Calculated properties

Crystal  Space group  System  Functional  Remark  Result
orthorhombic Cu3Ti  Pmmn, no. 59  -  WC  -  mean density of states in a window of roughly ±0.2 eV centred on EF 0.661 states/eV per atom
tetragonal AsSnTe2Ti2  P-4m2, no. 115  -  r²SCAN  -  mean density of states in a window of roughly ±0.2 eV centred on EF 0.426 states/eV per atom
hexagonal Cu4Si2Ti3  P-62m, no. 189  -  HSE12s  -  mean density of states in a window of roughly ±0.2 eV centred on EF 0.374 states/eV per atom
rhombohedral AgAu2Zn4  R-3m, no. 166  -  GGA-PBEsol  -  mean density of states in a window of roughly ±0.2 eV centred on EF 0.263 states/eV per atom; VRH shear modulus G 23.48 GPa; VRH-averaged elastic modulus E 65.83 GPa; stiffness matrix element C11 165.4 GPa; stiffness matrix element C12 110.3 GPa; stiffness matrix element C13 79.23 GPa
TaWNb2P4  Fmm2  on the lattice of TaWMo2P4  r2SCAN+SOC  -  mean density of states in a window of roughly ±0.2 eV centred on EF 0.276 states/eV per atom
tetragonal CoFe3Mn2  P4/mmm, no. 123  at 5 GPa  GGA-PBEsol  doubtful: the average over energy may be far from the value at the Fermi level itself, and can even change the other way  mean density of states in a window of roughly ±0.2 eV centred on EF 1.232 states/eV per atom
rhombohedral Cd3SnTe4  R-3m, no. 166  on the lattice of Pb3SnTe4  r²SCAN  -  mean density of states in a window of roughly ±0.2 eV centred on EF 0.183 states/eV per atom
tetragonal AlCuPt2  P4/mmm, no. 123  -  DFT-LDA  -  mean density of states in a window of roughly ±0.2 eV centred on EF 0.183 states/eV per atom; average vF 6.264 10⁵ m/s
monoclinic AuV2  C2/m, no. 12  -2.4% uniaxial strain along [001]  HSE  -  mean density of states in a window of roughly ±0.2 eV centred on EF 0.628 states/eV per atom; E_strained − E_unstrained 3.207 meV/atom; axial stress under uniaxial loading (tensile positive) -3.163 GPa
cubic Cu6SbSn  Fm-3m, no. 225  -  mBEEF  -  mean density of states in a window of roughly ±0.2 eV centred on EF 0.253 states/eV per atom
cubic AuIn4Ni3  Im-3m, no. 229  -  r2SCAN+rVV10  -  mean density of states in a window of roughly ±0.2 eV centred on EF 0.355 states/eV per atom
cubic IrTa2Ti  Fm-3m, no. 225  -  HSE  -  mean density of states in a window of roughly ±0.2 eV centred on EF 0.559 states/eV per atom; average vF 4.583 10⁵ m/s; VRH shear modulus G 70.80 GPa; VRH-averaged elastic modulus E 193.3 GPa; stiffness matrix element C11 348.1 GPa; stiffness matrix element C12 184.4 GPa
TaPd2P2  P-3m1  -  DFT-LDA  -  mean density of states in a window of roughly ±0.2 eV centred on EF 0.465 states/eV per atom
trigonal Ag2As2Ca  P-3m1, no. 164  -  AM05  -  mean density of states in a window of roughly ±0.2 eV centred on EF 0.551 states/eV per atom
AgGaO2  I-42d  -1.2% uniaxial strain along [110]  vdW-DF-cx  -  mean density of states in a window of roughly ±0.2 eV centred on EF 0.217 states/eV per atom
Si5CGe4  R3m  -3% uniaxial strain along [0001], other dimensions held  GGA-PBEsol  -  mean density of states in a window of roughly ±0.2 eV centred on EF 0.098 states/eV per atom; E_strained − E_unstrained 11.59 meV/atom; axial stress under uniaxial loading (tensile positive) -6.623 GPa